Calculations on Pb3SbF9 in P4/nmm with r2SCAN+rVV10 yield a mass density of 7.31 g/cm³, an energy relative to the most stable decomposition products of 25 meV atom⁻¹ and an energy of cohesion of 4.10 eV atom⁻¹.

With r²SCAN, we obtain for MnCu7 in Fm-3m a mass density of 8.72 g/cm³, an energy relative to the most stable decomposition products of 37 meV atom⁻¹, an energy of cohesion of 3.80 eV atom⁻¹ and a density of states at the Fermi energy of 0.33 per eV per atom.

With r2SCAN+rVV10, we obtain for MgGe2As2Se2 in #166 a mass density of 4.74 g/cm³, an energy relative to the most stable decomposition products of 45 meV atom⁻¹ and an energy of cohesion of 3.55 eV atom⁻¹.

With r²SCAN, we obtain for MgCdZnAs2 in I41/acd a mass density of 5.06 g/cm³, an energy relative to the most stable decomposition products of 19 meV atom⁻¹ and an energy of cohesion of 2.39 eV atom⁻¹.

With r²SCAN, we obtain for YInO2 in #160 a mass density of 5.41 g/cm³, an energy relative to the most stable decomposition products of 292 meV atom⁻¹ and an energy of cohesion of 5.56 eV atom⁻¹.

With r²SCAN, we obtain for NiSc4N3 in P4mm a mass density of 4.65 g/cm³, an energy of cohesion of 6.08 eV atom⁻¹ and a density of states at the Fermi energy of 0.192 per eV per atom.

With r2SCAN+rVV10, we obtain for K4Tl8La4SeS11 in #6 a mass density of 5.32 g/cm³, an energy relative to the most stable decomposition products of 28 meV atom⁻¹ and an energy of cohesion of 4.11 eV atom⁻¹.

Calculations on Sc2MgIr2Sb2 in #166 with r²SCAN yield a mass density of 7.80 g/cm³, an energy relative to the most stable decomposition products of 119 meV atom⁻¹, an energy of cohesion of 4.93 eV atom⁻¹ and a density of states at the Fermi energy of 0.20 per eV per atom.

Calculations on HfNb12O29 in #119 with r²SCAN yield a mass density of 5.20 g/cm³, an energy relative to the most stable decomposition products of 67 meV atom⁻¹, an energy of cohesion of 6.80 eV atom⁻¹ and a density of states at the Fermi energy of 0.31 per eV per atom.

Calculations on TlCa2SbO6 in #14 with r2SCAN+rVV10 yield a mass density of 6.48 g/cm³, an energy relative to the most stable decomposition products of -6 meV atom⁻¹ and an energy of cohesion of 4.89 eV atom⁻¹.

With r²SCAN, we obtain for Sr3SnS4 in #221 a mass density of 3.94 g/cm³, an energy relative to the most stable decomposition products of 27 meV atom⁻¹ and an energy of cohesion of 4.51 eV atom⁻¹.

With r²SCAN, we obtain for Sc3GeO in #221 a mass density of 4.60 g/cm³, an energy relative to the most stable decomposition products of 166 meV atom⁻¹, an energy of cohesion of 5.37 eV atom⁻¹ and a density of states at the Fermi energy of 0.92 per eV per atom.

As measured, BiVO4 (pucherite, Pbcn) has a density of 6.57 g/cm³. With r²SCAN, we obtain for bismuth vanadate (BiVO4) in #121 a mass density of 6.56 g/cm³, an energy relative to the most stable decomposition products of 90 meV atom⁻¹ and an energy of cohesion of 5.08 eV atom⁻¹.

With r2SCAN+rVV10, we obtain for BaCa6Mg3Sn2Si6O24 in #147 a mass density of 4.04 g/cm³ and an energy of cohesion of 6.06 eV atom⁻¹.

Calculations on Tm5Mg2S8 in #71 with r²SCAN yield a mass density of 6.19 g/cm³, an energy relative to the most stable decomposition products of 39 meV atom⁻¹ and a density of states at the Fermi energy of 0.23 per eV per atom.

With r2SCAN+rVV10, we obtain for NbRhGe in #189 a mass density of 9.70 g/cm³, an energy relative to the most stable decomposition products of 81 meV atom⁻¹, an energy of cohesion of 6.16 eV atom⁻¹ and a density of states at the Fermi energy of 0.52 per eV per atom.